| compound | symmetry | case | theory | remark | result |
|---|---|---|---|---|---|
| Ir(Me-amd)(CO)2 adsorbed on Ir(111) precovered with 11.2 Al per nm² | - | 1.61 nm² cell, Me-amd: N,N'-dimethylacetamidinate | RPBE//rev-vdW-DF2 | the same calculation in rev-vdW-DF2 missed its lab check on clean surfaces; the surface itself rearranges; an adsorbed state may be short-lived; the search may have missed a lower arrangement of the layer; it binds differently on the clean surface | change in adsorption energy from the clean surface (positive if weaker) -0.57 eV |
| hydroxylated monoclinic ZrO₂(001) (bridging OH density 7.5 nm⁻²) | - | band of the bend of OH bonded to two Zr (the 3rd highest in wavenumber of 3 such; 3 modes per cell) at the reacting site before the step O-H* + MoO2Cl2 → O-MoO2Cl* + HCl, 1.1 nm² supercell | GGA-PBEsol | such values missed their lab check in r2SCAN+rVV10; less sure, as it couples to atoms that were held | harmonic wavenumber (intensity-weighted mean) 608 cm-1 |
| polar o-ZrO₂ with 3.12% of the cations replaced by Zn and 1.56% of the O sites left vacant as compensation | - | (001)-oriented film, ε = +2% (biaxial), one Zr₃₁ZnO₆₃ special quasirandom structure, monodomain, x1 along the long cell axis, x3 along P referenced to fluorite | GGA-PBEsol | not checked against measurements | elastic constant C11 239 GPa; elastic constant C22 335 GPa; elastic constant C33 330 GPa; elastic constant C23 106 GPa; elastic constant C13 75 GPa; elastic constant C12 73 GPa |
| HCO on O/Ru(0001) at an O precoverage of 5.9 atoms/nm² | - | 1.02 nm² surface supercell | rev-vdW-DF2 | - | net Bader charge on the adsorbate -0.40 e; work function change on adsorption -0.05 eV; highest harmonic wavenumber of the adsorbate 2903 cm-1 |
| the reaction SiH4* → SiH3* + H* on Si-terminated PtSi(011) (axes b < a < c) precovered with 10.1 F per nm² | - | 1.58 nm² cell | harmonic transition-state theory on r²SCAN+rVV10//rev-vdW-DF2 | the same calculation in rev-vdW-DF2 missed its lab check on clean surfaces' barriers; the surface itself rearranges; the layer rearranges into a lower form than its reference; an adsorbed state may be short-lived; it may split as it lands; the layer has a lower arrangement that the search missed; counts from the reactant's rearranged layer; the top may be too high, as its layer is in a higher form than the reactant's; may include a further rebuilding of the surface; the barrier may be too low, as DFT didn't follow the whole path | log10 of the forward rate constant in s⁻¹ (200 °C) 1.5; log10 of the forward rate constant in s⁻¹ (300 °C) 3.0; log10 of the forward rate constant in s⁻¹ (400 °C) 4.0 |
| the reaction Al(CH3)* + H* → Al* + CH4* on Al-terminated Ni2Al3(10-11) | - | - | optB88-vdW//rev-vdW-DF2 | the same calculation in rev-vdW-DF2 missed its lab check | activation barrier from the separately adsorbed reactants 1.93 eV |
| HfZrO₄ | Pc, monoclinic | Y_Zr–N_O, polar o-phase, (001) planes stacked Hf/Zr/Hf/Zr, q = +1, spin state S = 1/2, O site with a first shell of 2 Hf + 1 Zr at d_avg = 2.11 Å, local symmetry ~C1 | PBEsol on HSE06 geometries | - | net spin on all the Hf atoms 0.01 electrons; net spin on all the N atoms 0.60 electrons; net spin on all the O atoms 0.36 electrons; net spin on all the Y atoms 0.02 electrons; net spin on all the Zr atoms 0.01 electrons |
| amorphous InGaZnO₄ surface model (OH coverage = 6.9 nm⁻²) | - | band of the wag of SiH2 bonded to N and O (mixed with the scissor of SiH2 bonded to N and O; one mode per cell) at the reacting site before the step O-H* + O-SiH2(NEt2)* → (O)2SiH2* + HNEt2 (earlier: SiH2(NEt2)2 binds at O-H and loses NEt2 as HNEt2), 1.2 nm² supercell | r²SCAN+rVV10 | such values missed their lab check in r2SCAN+rVV10; one small patch, and a learned potential made the glass | harmonic wavenumber 960 cm-1; harmonic wavenumber with D in place of H 707 cm-1 |